Simulation summary

Compound & Space group & System & Functional & Result & expt. \\
\hline
rhombohedral K$_{2}$Mg$_{2}$H$_{3}$F$_{3}$ & #166 & start: r²SCAN & GW (G0W0 from r2SCAN) & computed energy band gap 7.8 eV & - \\
rhombohedral KScSeS & #166 & - & r2SCAN+rVV10 & electron large-polaron effective mass 1.041 m₀; dimensionless Fröhlich parameter α (electrons) 1.75; large-polaron binding energy E$_{p}$ (electrons) 67.4 meV; dimensionless Fröhlich parameter α (holes) 1.60; large hole polaron binding energy 60.7 meV; average energy of the polar LO modes 38 meV & - \\
orthorhombic BaBiAuO$_{2}$ & #63 & - & DFT-r2SCAN & mean atomic volume 23 Å³ per atom & - \\
tetragonal Y$_{2}$Mg$_{2}$Zn & #139 & - & DFT-r2SCAN & net magnetization 0.0 μB/atom & - \\
YRh3C & Pm-3m & - & r2SCAN, for the best-conducting or the mean polarisation & lowest plasmon energy (best-conducting or mean polarization) 7.62 eV & - \\
InC2N3 & P-1 & - & r2SCAN+rVV10 & total (electronic + ionic) dielectric constant 14 & - \\
cubic MgVPt & #216 & - & DFT-PBE & net magnetization 0.0 μB/atom & - \\
monoclinic SrSbO$_{3}$ & #14 & - & DFT-r2SCAN & mean atomic volume 14 Å³ per atom & - \\
orthorhombic YBiO$_{2}$Br$_{2}$ & #51 & - & r2SCAN+rVV10 & E$_{form}$ -2.3 eV per atom & - \\
hexagonal Na$_{2}$B$_{3}$C$_{3}$ & #189 & - & isotropic Eliashberg theory in PBEsol & isotropic Eliashberg T$_{c}$ 33.7 K & - \\
tetragonal MgIn$_{2}$ & #139 & temperature: 300 & self-consistent phonons (a learned potential corrected by r2SCAN, on DFT's structure as the potential relaxed it when warm) & static ω$_{min}$ in the supercell (SCPH, r2SCAN-corrected ML potential, T = 300 K) -20 cm-1; lowest cell-doubling ω$_{static}$ (SCPH, 300 K, r2SCAN-corrected MLP) -20 cm-1; static frequency of the lowest Γ-point optical phonon at 300 K from SCPH with an r2SCAN-corrected potential 27 cm-1; σ^A (300 K, SCPH, r²SCAN-corrected MLIP, incl. zero-point motion) 0.50; anharmonicity score at 300 K for classical nuclei from SCPH with an r²SCAN-corrected ML potential 0.50 & - \\
stannite copper zinc silicon selenide & - & - & DFT-HSE06 & computed minimum vertical gap between the valence and conduction bands 1.57 eV & Cu2ZnSiSe4 (wurtz-stannite, Pmn21): smallest direct gap 2.35 eV (300 K) \\
fluorite-type NbH2 & Fm-3m & - & DFT-PBEsol & line resistivity at 8 nm linewidth and 300 K (square cross-section) 22.6 μΩ·cm; phonon-limited mass resistivity at 300 K 76.4 μΩ cm g/cm³ & - \\
trigonal Pd$_{2}$GeTe$_{6}$ & #164 & - & r2SCAN, from the optical spectrum & intraband plasma frequency 4.53 eV & - \\
rhombohedral Cs$_{2}$Sn$_{2}$O$_{3}$ & #160 & - & r2SCAN+rVV10 & computed energy band gap 3.0 eV & - \\
cubic LiZrRuRh & #216 & - & r2SCAN+rVV10 & density ρ 8.48 g/cm3; energy above the convex hull of competing phases 141 meV/atom; cohesive energy per atom 5.39 eV per atom; DOS at the Fermi level 0.43 per eV per atom & - \\
monoclinic Na$_{2}$CO$_{3}$ (sodium carbonate) & #9 & - & DFT-PBEsol & high-frequency dielectric constant 2.37; minimum optical phonon frequency at q = 0 99 cm-1; highest phonon frequency at Γ with the non-analytical term correction 1536 cm-1; Pekar factor 1/ε$_{∞}$ − 1/ε_0 0.280 & - \\
tetragonal KNaTl$_{2}$Te$_{4}$ & #97 & - & DFT-HSE06 & computed energy band gap 0.4 eV & - \\
rhombohedral YThSe$_{2}$ & #166 & - & DFT-PBEsol & E$_{form}$ -1.7 eV per atom & - \\
orthorhombic PrBiO$_{3}$ & #62 & - & DFT-r2SCAN & mean atomic volume 16 Å³ per atom & - \\
rhombohedral LiBaCl$_{3}$ & #167 & - & DFT-r2SCAN & density ρ 3.50 g/cm3; energy above the convex hull of competing phases 35 meV/atom; cohesive energy per atom 4.07 eV per atom & - \\
cubic Hf$_{6}$Be$_{16}$B$_{7}$ & #225 & - & DFT-r2SCAN & density ρ 7.63 g/cm3; energy above the convex hull of competing phases 451 meV/atom; cohesive energy per atom 5.00 eV per atom; DOS at the Fermi level 0.20 per eV per atom & - \\
cubic Lu$_{2}$CdTe$_{4}$ & #227 & - & r2SCAN+rVV10 & mean atomic volume 34 Å³ per atom & - \\
orthorhombic HoScB$_{4}$ & #47 & - & DFT-r2SCAN & r2SCAN electron-phonon resistivity at 300 K in the lowest-resistivity direction 12.57 μΩ·cm; resistivity ratio of the least conductive to the most conductive direction at the r2SCAN level 1.19; Ziman resistivity ρ$_{e}$-ph at T = 77 K (r²SCAN) 0.81 μΩ·cm; phonon-limited TCR at 300 K 0.506 % per K; Drude relaxation time at 300 K (r2SCAN) 14.1 fs; Drude plasma frequency calculated with r2SCAN 5.03 eV & - \\